Computed values

triclinic Mn2(PO4)(P2O7) (P-1) | r²SCAN+U | other spins edge below the valence band top: 0.66 eV | other spins edge above the conduction band bottom: 1.53 eV
trigonal Cs3SrPu2Br9 (P-3m1) | r²SCAN+U | other spins edge below the valence band top: 4.35 eV | other spins edge above the conduction band bottom: 0.15 eV